Simulation summary

With r²SCAN, we obtain for GaInPd (space group F-43m) a crystallographic density D_x of 8.20 g/cm³, a ΔE vs. competing phases of 59 meV per atom, an energy of cohesion of 3.53 eV per atom and a DOS at the Fermi level of 0.37 per eV per atom. With r²SCAN, we obtain for Co8Hf6Sc3 (space group P2/m) a crystallographic density D_x of 10.12 g/cm³, a ΔE vs. competing phases of 49 meV per atom, an energy of cohesion of 5.51 eV per atom and a DOS at the Fermi level of 0.41 per eV per atom. With r²SCAN, we obtain for La2Pd8Si3As2 (space group Cmce) a crystallographic density D_x of 8.33 g/cm³, a ΔE vs. competing phases of 119 meV per atom, an energy of cohesion of 4.88 eV per atom and a DOS at the Fermi level of 0.27 per eV per atom. Calculations on Mn3Si5 (space group P-4n2) with r²SCAN yield a crystallographic density D_x of 5.34 g/cm³, a ΔE vs. competing phases of 54 meV per atom, an energy of cohesion of 4.34 eV per atom and a DOS at the Fermi level of 0.38 per eV per atom. Calculations on HfO3Pb (space group Pnma) with r²SCAN yield a crystallographic density D_x of 10.37 g/cm³, a ΔE vs. competing phases of 27 meV per atom and an energy of cohesion of 6.29 eV per atom. Calculations on O3TaTl (space group Pm-3m) with r2SCAN+rVV10 yield a crystallographic density D_x of 10.97 g/cm³, a ΔE vs. competing phases of 75 meV per atom and an energy of cohesion of 6.29 eV per atom. Calculations on Mo2SiW (space group P42/mmc) with vdW-DF-cx yield a crystallographic density D_x of 11.51 g/cm³, a ΔE vs. competing phases of 42 meV per atom and a DOS at the Fermi level of 0.45 per eV per atom. With r2SCAN+rVV10, we obtain for CsHS4 (space group P1) a crystallographic density D_x of 2.82 g/cm³, a ΔE vs. competing phases of 33 meV per atom and an energy of cohesion of 3.04 eV per atom. With r²SCAN, we obtain for CoScSi (space group P-62m) a crystallographic density D_x of 4.93 g/cm³, a ΔE vs. competing phases of 87 meV per atom, an energy of cohesion of 5.17 eV per atom and a DOS at the Fermi level of 0.30 per eV per atom. Calculations on As33Ga38 (space group P31m) with r2SCAN+rVV10 yield a crystallographic density D_x of 5.28 g/cm³, a ΔE vs. competing phases of 69 meV per atom, an energy of cohesion of 3.39 eV per atom and a DOS at the Fermi level of 0.18 per eV per atom. With r²SCAN, we obtain for AlO3Y (space group P63cm) a crystallographic density D_x of 4.66 g/cm³ and a ΔE vs. competing phases of 95 meV per atom. When AlO3Y (perovskite, Pnma) is measured, the density is 5.37 g/cm³ (single crystal). Calculations on F6HNaOTe (space group P1) with r2SCAN+rVV10 yield a crystallographic density D_x of 3.34 g/cm³, a ΔE vs. competing phases of 29 meV per atom and an energy of cohesion of 3.53 eV per atom. With r²SCAN, we obtain for As2P4Pd3 (space group Pbca) a crystallographic density D_x of 6.25 g/cm³, a ΔE vs. competing phases of 83 meV per atom, an energy of cohesion of 3.87 eV per atom and a DOS at the Fermi level of 0.21 per eV per atom. Calculations on Mg6MoO78Te35 (space group P1) with r²SCAN yield a crystallographic density D_x of 5.73 g/cm³, a ΔE vs. competing phases of 17 meV per atom and an energy of cohesion of 3.93 eV per atom. With r²SCAN, we obtain for BCd2O5Tl (space group P2/m) a crystallographic density D_x of 7.47 g/cm³, a ΔE vs. competing phases of 12 meV per atom and an energy of cohesion of 4.26 eV per atom. With r²SCAN, we obtain for ZrCuSiAs (space group P4/nmm) a crystallographic density D_x of 6.63 g/cm³, a ΔE vs. competing phases of 13 meV per atom, an energy of cohesion of 4.95 eV per atom and a DOS at the Fermi level of 0.15 per eV per atom. With OFR2, we obtain for Ti2SnN (space group P63/mmc) a crystallographic density D_x of 6.63 g/cm³ and a DOS at the Fermi level of 0.72 per eV per atom. Calculations on CdHgPt (space group P-62m) with r²SCAN yield a crystallographic density D_x of 15.06 g/cm³, a ΔE vs. competing phases of 135 meV per atom, an energy of cohesion of 2.56 eV per atom and a DOS at the Fermi level of 0.32 per eV per atom. Calculations on AlFe2RuSc2 (space group Cmcm) with r²SCAN yield a crystallographic density D_x of 5.77 g/cm³, a ΔE vs. competing phases of 59 meV per atom, an energy of cohesion of 4.92 eV per atom and a DOS at the Fermi level of 0.60 per eV per atom. With r²SCAN, we obtain for C2TaTi (space group R-3m) a crystallographic density D_x of 9.83 g/cm³, a ΔE vs. competing phases of 10 meV per atom and a DOS at the Fermi level of 0.28 per eV per atom. With r2SCAN+U, we obtain for MnNi3O4 (space group I4/mmm) a crystallographic density D_x of 6.38 g/cm³ and a ΔE vs. competing phases of 25 meV per atom. With r²SCAN, we obtain for AsCGeMo2 (space group R3m) a crystallographic density D_x of 7.41 g/cm³, an energy of cohesion of 4.96 eV per atom and a DOS at the Fermi level of 0.511 per eV per atom. Calculations on FeNaO3 (space group Imma) with r2SCAN+U yield a crystallographic density D_x of 4.05 g/cm³, a ΔE vs. competing phases of 204 meV per atom and a DOS at the Fermi level of 0.31 per eV per atom. With r2SCAN+rVV10, we obtain for Bi3Cu4Ni4Sb (space group Fm-3m) a crystallographic density D_x of 10.46 g/cm³, an energy of cohesion of 3.87 eV per atom and a DOS at the Fermi level of 0.593 per eV per atom. With r2SCAN+rVV10, we obtain for Bi15Ni25S16 (space group Pm) a crystallographic density D_x of 8.45 g/cm³, an energy of cohesion of 4.06 eV per atom and a DOS at the Fermi level of 0.34 per eV per atom. Calculations on AgCuNa2PdPt (space group P-1) with GGA-PBEsol yield a crystallographic density D_x of 8.28 g/cm³, a ΔE vs. competing phases of 31 meV per atom and a DOS at the Fermi level of 0.37 per eV per atom. With r²SCAN, we obtain for AlSi2Ti3 (space group Pnma) a crystallographic density D_x of 4.07 g/cm³, an energy of cohesion of 5.14 eV per atom and a DOS at the Fermi level of 0.664 per eV per atom. With r²SCAN, we obtain for Ni3Sb4Th3 (space group I-43d) a crystallographic density D_x of 10.14 g/cm³, a ΔE vs. competing phases of -183 meV per atom and an energy of cohesion of 5.17 eV per atom. Calculations on KP4N7 (space group Pnma) with r²SCAN yield a crystallographic density D_x of 3.07 g/cm³, a ΔE vs. competing phases of -33 meV per atom and an energy of cohesion of 4.64 eV per atom. With r2SCAN+rVV10, we obtain for O3PdSr2 (space group Imm2) a crystallographic density D_x of 6.13 g/cm³ and an energy of cohesion of 5.15 eV per atom. Experimentally, O3PdSr2 (Immm) has a density of 6.06 g/cm³ (X-ray density, X-ray powder diffraction). With r²SCAN, we obtain for CaN2Zr (space group I41/amd) a crystallographic density D_x of 5.03 g/cm³, a ΔE vs. competing phases of 90 meV per atom and an energy of cohesion of 6.01 eV per atom. With r²SCAN, we obtain for Bi2InNi5 (space group I4/mmm) a crystallographic density D_x of 9.69 g/cm³, a ΔE vs. competing phases of 76 meV per atom, an energy of cohesion of 3.76 eV per atom and a DOS at the Fermi level of 0.55 per eV per atom.